Calculated properties

According to GGA-PBEsol, TiZrN₂ [P4/mmm] has a density of states within about 0.4 eV of the Fermi level of 0.402 states/eV per atom.